Relaxed structures from a DFT study of Ag at the coincidence interface of Mo(110) with TiN(001)

They can include metastable forms and reference structures, such as a clean host or a free molecule. Learned potentials proposed many of the starting structures, and made any amorphous part.

A slab (AgMo70N40Ti40), relaxed in r2SCAN with the first 32 atoms held:
151
Lattice="8.1857 0 0 1.819 10.29 0 0 0 33.25" pbc="T T F"
N 4.089 0.005 12.863
N 6.086 2.062 12.922
N 3.911 8.238 12.922
N 8.182 0.005 13.041
Ti 6.168 0.064 13.035
Ti 4.034 2.011 12.991
Ti 6.02 4.098 13.034
Ti 3.977 6.202 13.034
Ti 5.963 8.289 12.991
Ti 3.829 10.236 13.035
N 2.019 2.01 13.082
Ti 8.172 2.113 13.133
N 4.009 4.092 13.115
N 8.086 4.113 13.121
Ti 1.993 4.152 13.093
Ti 8.005 6.148 13.093
N 1.911 6.187 13.121
N 5.988 6.208 13.115
Ti 1.825 8.187 13.133
N 7.979 8.29 13.082
Mo 4.084 3.924 15.32
Mo 5.913 6.376 15.32
Mo 2.296 1.404 15.428
Mo 7.701 8.896 15.428
Mo 7.676 1.217 15.636
Mo 5.024 1.285 15.592
Mo 6.889 3.854 15.612
Mo 3.108 6.446 15.612
Mo 4.973 9.015 15.592
Mo 2.321 9.083 15.636
Mo 1.295 3.851 15.683
Mo 8.702 6.449 15.683
Ag 2.033 2.213 3.849
N 6.136 0.006 6.504
Ti 1.999 2.071 6.517
N 6.044 4.122 6.528
N 3.951 6.175 6.528
N 8.046 6.179 6.535
N 1.86 8.236 6.515
N 5.953 8.232 6.51
N 3.863 10.287 6.536
N 4.053 2.064 6.554
N 8.129 2.067 6.553
N 1.95 4.135 6.584
Ti 4.087 0.01 6.66
Ti 8.184 0.011 6.676
Ti 6.091 2.07 6.694
Ti 3.994 4.119 6.69
Ti 8.094 4.12 6.699
Ti 1.906 6.177 6.717
Ti 5.998 6.173 6.706
Ti 3.906 8.23 6.689
Ti 8 8.234 6.698
Ti 2.038 0.024 8.711
N 4.089 0.006 8.674
Ti 6.139 0.009 8.712
N 8.182 0.007 8.71
N 1.997 2.065 8.724
Ti 4.021 2.066 8.722
N 6.092 2.065 8.704
Ti 8.16 2.064 8.721
Ti 1.953 4.103 8.744
N 3.998 4.121 8.743
Ti 6.045 4.121 8.736
N 8.091 4.121 8.741
N 1.906 6.175 8.747
Ti 3.952 6.172 8.735
N 5.999 6.177 8.746
Ti 8.046 6.178 8.742
Ti 1.859 8.24 8.719
N 3.905 8.239 8.702
Ti 5.953 8.237 8.719
N 8.001 8.237 8.731
Ti 4.088 0.007 10.828
Ti 6.101 2.06 10.842
Ti 3.895 8.241 10.842
N 2.037 0.006 10.875
N 6.14 0.005 10.871
Ti 8.182 0.007 10.86
Ti 1.988 2.059 10.91
N 4.04 2.065 10.875
N 8.141 2.063 10.909
N 1.951 4.12 10.937
Ti 3.994 4.116 10.909
N 6.046 4.125 10.902
Ti 8.098 4.113 10.882
Ti 1.9 6.187 10.882
N 3.951 6.176 10.902
Ti 6.003 6.183 10.905
N 8.047 6.18 10.93
N 1.856 8.238 10.904
N 5.955 8.236 10.871
Ti 8.008 8.244 10.876
Mo 4.089 0.005 17.676
Mo 3.177 2.599 17.727
Mo 5.879 2.579 17.712
Mo 4.998 5.15 17.71
Mo 4.118 7.72 17.711
Mo 6.82 7.7 17.727
Mo 1.367 0.045 17.779
Mo 0.46 2.551 17.789
Mo 2.303 5.143 17.767
Mo 7.693 5.156 17.767
Mo 9.537 7.749 17.789
Mo 8.63 10.255 17.778
Mo 2.294 1.281 19.977
Mo 4.994 1.294 19.978
Mo 7.707 1.289 19.986
Mo 1.357 3.856 19.975
Mo 4.101 3.859 19.971
Mo 6.817 3.865 19.973
Mo 3.18 6.435 19.973
Mo 5.895 6.44 19.971
Mo 8.64 6.443 19.975
Mo 2.29 9.01 19.986
Mo 5.003 9.006 19.978
Mo 7.702 9.019 19.977
Mo 1.355 0.01 22.209
Mo 4.089 0.005 22.25
Mo 6.823 -0.001 22.209
Mo 0.462 2.577 22.198
Mo 3.175 2.584 22.21
Mo 5.883 2.556 22.21
Mo 4.998 5.15 22.195
Mo 7.719 5.138 22.183
Mo 2.278 5.161 22.184
Mo 4.113 7.744 22.21
Mo 6.822 7.715 22.21
Mo 9.535 7.722 22.199
Mo 2.282 1.271 24.448
Mo 7.692 1.313 24.428
Mo 1.339 3.866 24.418
Mo 4.105 3.856 24.437
Mo 6.825 3.875 24.383
Mo 3.172 6.424 24.383
Mo 5.891 6.444 24.436
Mo 8.658 6.433 24.418
Mo 2.304 8.986 24.428
Mo 7.714 9.028 24.448
Mo 4.991 1.313 24.473
Mo 5.005 8.987 24.472
Mo 3.043 2.576 26.509
Mo 8.609 2.614 26.515
Mo 1.387 7.685 26.515
Mo 6.953 7.722 26.509
Mo 1.165 0.108 26.578
Mo 2.332 5.088 26.559
Mo 7.664 5.21 26.559
Mo 8.831 10.192 26.577
Mo 5.408 4.013 26.749
Mo 4.589 6.282 26.749
